Crystal; Symmetry; Case; Theory; Remark; Result
ordered HgSe0.5Te0.5; Pmc21; -; DFT-PBEsol; doubtful; formation energy -0.14 eV per atom
ordered SrZr0.5Ti0.5O3; I4/m; (100) surface plane, 11.2 Å film; DFT-PBE; doubtful: it includes the strain energy of another functional's geometry; surface energy 0.98 J/m²
As2Te3; C2/m; sheet, 2 layers; optB88-vdW; -; ionization energy 4.80 eV
WSiGe; Pmmn; (010) surface, 8.0 Å film; DFT-PBEsol; -; surface energy 2.18 J/m²
SrCaH4; Pmn21; (100) surface, 5.6 Å film; optB88-vdW; doubtful: it includes the strain energy of another functional's geometry; surface energy 0.76 J/m²
AuCu2Sn; Ama2; -; DFT-PBE; -; volume 16.6 Å³ per atom
Al2SbP; P-4m2; -; PBE+D3(BJ); -; "hole mass (harmonic mean over directions) 0.242 m_e; highest zone-centre vibration of the computed cell 390.7 cm⁻¹; energy of mixing from AlSb and AlP in the F-43m structure 76.22 meV/atom"
GeSSe; -; free-standing 2D crystal; RPBE; doubtful; ionization energy 5.88 eV
ordered Sc0.4In0.4Al0.2N; C2/m; neutral vacancy on the nitrogen sublattice (next to 2 In and 4 Sc), 30-atom cell, from the pure elements; PET-OMat-S (machine-learned potential); -; formation energy 2.17 eV
ordered HfGe0.5Si0.5O4; I-4; -; r2SCAN+rVV10; -; formation energy -3.17 eV per atom
SrPd2BiP; I4mm; (110) surface plane, 8.9 Å film; DFT (LDA); doubtful: the cells may differ in a second way, such as a distortion that only some of them made, so their differences needn't come from the stated change; density of states within about 0.2 eV of the Fermi level 0.379 states/eV per atom
CaPt3O4; Pm-3n; neutral vacancy on the calcium sublattice, 32-atom cell, from the pure elements; DFT-PBEsol; doubtful: it includes the strain energy of another functional's geometry; formation energy 4.98 eV
quartz-type GeO2; -; (0001) surface plane, 9.5 Å film; DFT-HSE06; -; ionization energy 9.57 eV
ordered Ga0.2Al0.8Sb; R3m; -; DFT-r2SCAN; -; electron effective mass 0.10 electron masses
diamond-cubic Ge; Fd-3m; (111) surface, 13.1 Å film, hydrogen-capped; PBE+D3(BJ); -; ionization energy 4.42 eV
scheelite-type SrMoO4; I41/a; neutral vacancy on the strontium sublattice, 24-atom cell; optB88-vdW+U; -; "net spin moment of the cell 2 μB; largest spin moment on one atom 0.356 μB"
Ni11Ge2Te4; P4mm; -; optB86b-vdW; -; density of states within about 0.4 eV of the Fermi level 0.644 states/eV per atom
ordered ScHf2.5Zr0.5N; Amm2; -; DFT-PBE; -; volume 18.7 Å³ per atom
VWCN; R3m; (11-20) surface plane, 4.6 Å film; DFT-PBE; -; density of states within about 0.2 eV of the Fermi level 0.574 states/eV per atom
vacancy-ordered double perovskite Rb2HfCl6; Fm-3m; -; DFT-PBE; -; formation energy -2.03 eV per atom
Al6P5N; P31m; neutral vacancy on the phosphorus sublattice (site 2 of 2), 36-atom cell; PBE+D3(BJ); doubtful; "net spin moment of the cell 0.250 μB; largest spin moment on one atom 0.048 μB"
β-NaS; -; neutral vacancy on the sulfur sublattice, 32-atom cell, S-rich; PET-OMAD-S (machine-learned potential); -; formation energy 0.77 eV
CaMnCoP2; I-4m2; (100) surface, 5.7 Å film; rev-vdW-DF2; doubtful; density of states within about 0.2 eV of the Fermi level 0.863 states/eV per atom
ordered Mg0.5Zn0.5O; P4/mmm; (110) surface plane, 12.6 Å film; HSE06@PBE; -; ionization energy 5.81 eV